Computed values

InGa3PSb2As (space group Pmm2)
functional: PET-MAD-S 1.6 (machine-learned potential)
E_form: -0.29 eV/atom